Calculated properties

At the harmonic transition-state theory on RPBE//rev-vdW-DF2 level, the reaction Co(EtCp)* + H* → Co* + EtCpH* on Co/Si-terminated CoSi2(110) (EtCpH: 1-ethylcyclopentadiene) shows a log₁₀(k1/s⁻¹), forward step, per site with θ = 1 for each adsorbed reactant, T = 200 °C of 2.5, a log₁₀(k1/s⁻¹), forward step, per site with θ = 1 for each adsorbed reactant, T = 300 °C of 4.4, a log₁₀(k1/s⁻¹), forward step, per site with θ = 1 for each adsorbed reactant, T = 400 °C of 5.8 and a lg(k_rev/s⁻¹) at 300 °C, site-normalised, unit coverages of 7.0.
At the r²SCAN level, B trapped at a vacancy of C in NbC in Fm-3m (B next to 6 Nb) (remark: not checked against measurements) shows an interstitial B–vacancy binding energy without zero-point correction (positive = attractive) of 3.27 eV and an Eb of interstitial B to the vacancy (with ZPE, Eb > 0 for attraction) of 3.28 eV.
According to rev-vdW-DF2, a supported Bi_6 cluster on bare InP(110) (most favorable adsorption geometry found, cluster unreacted with the surface) (remark: the same calculation in r2SCAN+rVV10 missed its lab check; may include a change of the surface itself) has an energy to remove one atom from the cluster as an isolated adatom of 1.06 eV.
At the rev-vdW-DF2 level, an ordered monolayer of the alcohol C10H5F17O (R-OH → RO* + H*, R = 1H,1H,2H,2H-perfluorodecyl, H* on a surface anion) on clean AlN(10-10) surface (packing density 3.24 molecules/nm², 1 per supercell) (remark: this kind of calculation missed its lab check; such tilts were far too large) shows a cant angle of the chains from the surface normal of 40 degrees.
At the HSE06 level, a substitutional ruthenium atom in cubic diamond (carbon) (charge -1, spin 1/2, about C3v symmetry, nucleus: C with 4 C at 1.52 to 1.55 Å, 3.8 Å from the atom with the most spin, mean of 3 alike) shows an isotropic ¹³C hyperfine coupling constant of 43.2 MHz, an axial component b of the carbon-13 hyperfine tensor (A∥ = a + 2b) of 2.19 MHz, a Voronoi spin population of the atom of 0.024 electrons, a site-projected net spin of s character (PAW sphere) of 0.006 electrons and an integrated p spin density inside the atomic PAW sphere of 0.011 electrons.
According to PBEsol ΔSCF on r2SCAN+rVV10 geometries, an F atom (in a molecule with no bond to the surface; bonded to C; F-C 1.31 Å; one of 4 alike) of intact adsorbed hexafluorobutadiene on am-SiO2 with a surface OH concentration of 4.1 per nm² (surface coverage 0.69 nm⁻²) (remark: not checked against measurements; one small patch, and a learned potential made the glass; the surface is metastable, as it has a lower form) has a shift in F 1s binding energy relative to F–C in gaseous C4F6 at 1.31 Å bond length of -0.87 eV.
At the RPBE on r2SCAN geometries level, La replacing Os at the I2 fault, (0001) plane, in osmium in P63/mmc (remark: not checked against measurements) shows a segregation energy at the site closest to the fault plane (negative = bound) of -1.517 eV.
According to scalar-relativistic ωB97M-V, an isolated pair of neutral Re and Os atoms (lowest electronic state found, relative to the separate atoms) (remark: not checked against measurements; lacks spin-orbit coupling, which matters here) has an interaction potential at an internuclear distance of 1.1 Å of 171.0 eV, an interaction potential at an internuclear distance of 1.2 Å of 102.4 eV, an interaction potential at an internuclear distance of 1.3 Å of 60.05 eV, an interaction potential at an internuclear distance of 1.4 Å of 34.10 eV, an interaction potential at an internuclear distance of 1.5 Å of 18.35 eV and an interaction potential at an internuclear distance of 1.6 Å of 8.942 eV.
At the HSE06 level, an O interstitial defect near the Al2O3–GaN(0001) interface (0.0 Å into the GaN from interface 2, the N face, (000-1), of GaN against Al2O3, bonded to 3 Ga at charge +2, bonded to 3 Al at charge -2) (remark: one site in one model; includes a wider rearrangement of the stack; the defect moves or rebonds away from this site; its depth differs with its charge; this method missed its lab check) shows a defect effective U parameter centered on charge state +1 of -0.79 eV.
At the LAK on r2SCAN geometries level, a Zn atom (bonded to 4 O at 1.94 to 2.00 Å) in amorphous In-Zn-O with In:Zn = 1:5 (no defects, quench #5) (remark: such values missed their lab check; a learned potential made the glass) shows a ⁶⁷Zn quadrupole coupling constant (C_Q) of 22.7 MHz.
According to HSE06-D3(BJ)//r2SCAN+rVV10, the reaction O-SnI3* + H2O → O-SnI2(OH)* + HI (co-reactant's ligand exchange; following O-H* + SnI4 → O-SnI3* + HI; the grafted Sn is bonded to one O and one OH of the surface) on hydroxylated rutile SnO2(110), with 4.7 terminal OH and 4.7 bridging OH per nm² (simulation cell of area 1.29 nm²) (remark: not checked against measurements; sensitive to the slab's thickness) has an adsorption energy E_ads of the reactant (negative = exothermic) of -0.68 eV, a reaction energy from separated reactants to separated products of 0.99 eV, a ΔE_rxn (separated reactants → separated products, best site found) of 0.75 eV, an energy change on going from infinitely separated reactants to surface-bound products, before any desorb of 0.61 eV and a desorption energy E_des of the gaseous product of 0.38 eV.
According to harmonic transition-state theory on r2SCAN+rVV10//rev-vdW-DF2, Ni(CO)4_ad → Ni(CO)3_ad + CO_ad on H-precovered NiSi2(111) (Si-term., 5.2 H_ad/nm²) (A = 1.15 nm²) (remark: the same calculation in rev-vdW-DF2 missed its lab check on clean surfaces' barriers; an adsorbed state may be short-lived; may be too fast, as any rise to the separated fragments isn't counted) has a log10(kf/s⁻¹) at 200 °C of 9.4, a log10(kf/s⁻¹) at 300 °C of 9.8 and a log10(kf/s⁻¹) at 400 °C of 10.0.
At the LAK on r2SCAN geometries level, an O atom (bonded to 1 In and 2 Ga at 1.83 to 2.16 Å) in amorphous multicomponent oxide with In, Ga and Zn cations in a mole ratio of 2:3:1 (no defects, quench #5) (remark: such values missed their lab check; a learned potential made the glass) shows a ¹⁷O quadrupolar coupling constant C_Q of 4.21 MHz.
According to HSE06 on r2SCAN geometries, the O primary knock-on atom (PKA) in IGZO (layered, Ga/Zn ordering, b < a < c, PKA with 1 Ga and 3 In nearest neighbours, 182 atoms at 0 K, fired in the [1 -0.25 -0.31] direction, 65° from the closest bond, track passing 0.7 Å from the O atom 4.5 Å ahead, one simulation of a 13.1 eV kick) (remark: not checked against measurements; may be off, as a trajectory didn't conserve energy well; may depend on the k-points and the cell's size) has a trajectory maximum of E_pot − E_pot(perfect crystal) of 10.79 eV.
At the r2SCAN with semicore states level, an O atom (bonded to 1 Ga and 3 Zn at 1.84 to 2.09 Å) in amorphous multicomponent oxide with In, Ga and Zn cations in a mole ratio of 1:1:4 (no defects, quench #6) (remark: such values missed their lab check; a learned potential made the glass) shows a ¹⁷O quadrupolar coupling constant C_Q of -1.86 MHz.
At the r2SCAN on r2SCAN+rVV10 geometries level, a surface Zr atom (bonded to 6 O, and to N of the adsorbate; 1.5 Å below the adsorbate-free surface's top heavy atom; one of 2 alike) beside intact adsorbed Sn(NMe2)4 on hydroxylated monoclinic ZrO2(-111), with 4.5 bridging OH per nm² (coverage 0.75 per nm²) (remark: a bond of the surface opens; less sure, as electrons probably drifted into a level that the hole pulls down) shows a final-state Bader charge of Zr, including the core-hole charge of 2.67 e.
According to rev-vdW-DF2, C2H5 on Rh(100) (remark: this method missed its lab check) has an E_form using CH4 gas and H2 gas as references of 0.83 eV.
At the r2SCAN-D4/SMD//B3LYP-D4 level, the etch reaction of GeH(GeH3)(OH)-GeH3 with N(CH3)4⁺/OH⁻ (germanium cluster model, Ge-Ge bond breaking, aqueous) (associative reaction path, 1 M etchant as a preformed complex, 3 added explicit waters) (remark: this method missed its lab check; ωB97M-V's barriers for Ge and SiGe are far above those from measured etch rates) shows an effective activation Gibbs energy at 25 °C (maximum rise above the lowest preceding minimum, reactants included) of 67.3 kJ mol⁻¹ and a log10(k_Eyring/s⁻¹) per bond at 25 °C with 1 mol/L pre-associated etchant of 1.0.
At the r2SCAN + harmonic transition-state theory level, an N dangling bond bonded to two Si, close to the interface of Si2N2O on (001) Si (0.9 Å into the amorphous Si2N2O from interface 1, total charge +1, reaction: N-H → bare N + H in a nearby bond) (remark: one path at one site in one model; only H's modes are counted, with one too many at the saddle; no tunnelling; not checked against measurements) shows a hydrogen/deuterium rate ratio of the back reaction at 125 °C of 1.5 and a hydrogen/deuterium rate ratio of the back reaction at 400 °C of 1.2.
At the r2SCAN molecular dynamics level, the recoil ejection of HfCl2 from the surface of (-111) surface of monoclinic HfO2, originally clean, then Cl-substituted (O replaced by 2 Cl, 5.3 per nm²) (kick along the outward normal to the entire HfCl2 group with the ligands it shares with neighbours, 4 Hf–O and 2 Cl–Hf surface bonds, Hf 5.73 Å beneath the top atom, cell area 1.31 nm², 0 K) (remark: not checked against measurements; may be off, as the trajectory didn't conserve energy well) shows an estimated kinetic energy of outward center-of-mass motion of escaped HfCl2O for a recoil of 19.99 eV of 1.69 eV.
At the rev-vdW-DF2 level, the band of the bend of SiH bonded to three Si (2 modes per cell) at the reacting site before the step H* + H* → H2(g) (at neighbouring atoms of two dimers in one row (Si-H and Sn-H)) on H-covered Si(001)-2×1 (2.4 nm² cell) shows an intensity-weighted band center in the harmonic approximation of 590 cm-1.
At the LDA level, a parallel bilayer of GaSe-type InTe sliding from AbbA BccB to AbbA CaaC stacking (sites lettered from the bottom, anions in capitals) (remark: not checked against measurements) shows a 2D elastic stiffness c11 (single layer) of 48.5 N/m and a 2D elastic stiffness c12 (single layer) of 13.1 N/m.
At the RPBE on r2SCAN geometries level, interstitial Re in TiSi in Pnma (remark: not checked against measurements; it pushes an atom of Si off its site) shows an E_sol(Re) vs. bulk Re of 4.75 eV.
According to harmonic transition-state theory on r2SCAN+rVV10//rev-vdW-DF2, the reaction AlH3(N(CH3)3)* → AlH2(N(CH3)3)* + H* on Al-terminated Al3Ta(110) precovered with 17.9 Ta per nm² (A = 1.4 nm²) (remark: the same calculation in rev-vdW-DF2 missed its lab check on clean surfaces' barriers; no saddle, as the path falls straight to the products; may be too fast, as any rise to the separated fragments isn't counted) has a log₁₀ of the surface reaction probability per collision from the gas phase at 300 °C of 0.0.
At the DLPNO-CCSD(T)/CBS//B3LYP-D4 plus ωB97M-V/SMD solvation level, the NH3-assisted Si(NH2)2(OH)-NH2 + H2O reaction (aqueous Si–N cleavage, silicon nitride cluster model) (3 extra explicit H2O, [etchant] = 1 M, associative alternative to the lowest pathway found) (remark: this method missed its lab check; ωB97M-V's Si-N barriers are far below those from measured etch rates) shows an effective activation Gibbs energy at 25 °C (maximum rise above the lowest preceding minimum, reactants included) of 69.2 kJ mol⁻¹.
At the HSE06 level, substitutional nickel on the lanthanum site in hexagonal lanthanum oxide in P-3m1 (charge 0, spin 3/2, about C3v symmetry, nucleus: Ni with 4 O at 1.86 to 1.94 Å, part of the defect and with the most spin) (remark: transition-metal guests' couplings missed their lab check; the orbital term is left out, and may be large) shows a dipolar hyperfine parameter T for ⁶¹Ni (A∥ = A_iso + 2T) of 21.0 MHz.
According to r²SCAN, an O atom (bonded to 1 In and 3 Zn; 2.51 Å from the defect) at an O vacancy with one H 2.1 Å away (charge -1; as H on metal; the missing O was bonded to 2 In and 2 Zn; the metals nearest to the vacant site are Zn at 1.7 Å, In at 2.0 Å, Zn at 2.3 Å, In at 2.6 Å and Zn at 2.6 Å) in amorphous In-Zn-O with In:Zn = 1:3 (remark: not checked against measurements; a learned potential made the glass; it may ionize in a larger cell; metals trap two of the electrons, and in HSE06 such forms are almost never as stable as charge +1; without the cell's charged background, about 0.2 eV higher per unit of positive charge; with the core hole its sign may differ) has an initial-state O 1s core-level shift (CLS) from the mean O binding energy in the defect-free film of -0.50 eV and an O 1s binding energy shift without final-state effects, relative to the same atom in the absence of the defect of -0.36 eV.
At the HSE06 level, an O vacancy with added 2 F near the interface of amorphous HfO2 on amorphous InGaZn4O7 (1.0 Å into the amorphous HfO2 from interface 1) (remark: one site in one model; the defect moves or rebonds away from this site; a lower structure may be missing; not checked against measurements) shows an E_bind (>0 if bound) with respect to 2 separate F_i at 4.1 Å inside a-HfO2, EF at the a-InGaZn4O7 valence-band maximum of 0.18 eV and an EB (bound if positive) relative to 2 separate interstitial F atoms at 4.1 Å in a-HfO2, for EF = E_midgap(a-InGaZn4O7) of 0.18 eV.
At the r2SCAN on HSE06 geometries level, substitutional gallium on the aluminum site neighboring substitutional gallium on the aluminum site in corundum (alumina) (defect charge +1, electron spin 1/2, point symmetry ~C1) shows a total aluminum spin population of -0.02 electrons, a total gallium spin population of 0.00 electrons and a total oxygen spin population of 1.02 electrons.
At the binary-encounter-Bethe (BEB) theory on G0W0 levels//ωB97X-D3(BJ) level, gaseous BHF (name: fluorohydridoboron) (remark: not checked against measurements) shows a k_ion (Maxwellian electrons, kBT = 2 eV) of 9.5e-17 m³/s, a k_ion (Maxwellian electrons, kBT = 3 eV) of 6.5e-16 m³/s, a k_ion (Maxwellian electrons, kBT = 5 eV) of 3.9e-15 m³/s and a k_ion (Maxwellian electrons, kBT = 10 eV) of 2.1e-14 m³/s.
According to LAK on r2SCAN geometries, an O atom (bonded to 3 In and 1 Ga; 2.48 Å from the defect) at an O vacancy holding one H (charge -1; as H on metal; the missing O was bonded to 3 In and 1 Ga; nearest metals Ga at 1.9 Å, In at 2.4 Å, In at 2.6 Å, In at 2.7 Å and In at 3.1 Å) in amorphous In-Ga-O with In:Ga = 1:1 (remark: such values missed their lab check; a learned potential made the glass; it may ionize in a larger cell; metals trap two of the electrons, and in HSE06 such forms are almost never as stable as charge +1; includes a lasting rearrangement of the glass; the sign means little, as η is near 1) has a ¹⁷O quadrupolar coupling constant C_Q of -2.76 MHz.
At the PBEsol level, the band of the bend of CH bonded to two C, Ir and Pt (mixed with the C-C stretch of CH bonded to two C and Pt; C-C stretch of CH2 bonded to C and Ir; the highest in wavenumber of 4 such; one mode per cell) at the reacting site after the step Pt(MeCp)Me3 → C9H15Pt* + H* (Pt(MeCp)Me3 dissociates at a C-H bond of the ring's methyl) on Ir(111), with a quarter layer of O in fcc hollows (2×2) (1.0 nm² cell) (remark: not checked against measurements; the product may have lower forms) shows an IR intensity per cell with the field normal to the surface of 1.6 km/mol.